non-crystalline InGaZnO4, O atom (bonded to 2 In, 1 Ga and 1 Zn; 3.43 Å from the defect) at an O vacancy holding two H (charge +2; as one H on metal and a hydroxyl; the missing O was bonded to 1 In, 1 Ga and 1 Zn; nearest metals Zn at 1.9 Å, Ga at 2.0 Å, In at 2.5 Å, Ga at 2.7 Å and Ga at 3.1 Å)
functional: HSE06 on r2SCAN geometries
remark: such values missed their lab check; a learned potential made the glass
C_Q (e²qQ/h) of ¹⁷O: 0.44 MHz

amorphous phase of In-Ga-Zn-O with 2:1:2 cation stoichiometry, O atom (bonded to 2 In, 1 Ga and 1 Zn; 3.01 Å from the defect) at an O vacancy holding two H (charge +2; as one H on metal and a hydroxyl; the missing O was bonded to 3 In and 1 Ga; nearest metals Ga at 1.8 Å, In at 2.3 Å, In at 2.5 Å, In at 2.5 Å and Ga at 3.6 Å)
functional: DFT (r2SCAN)
remark: such values missed their lab check; a learned potential made the glass
C_Q (e²qQ/h) of ¹⁷O: -3.37 MHz
η (EFG): 0.66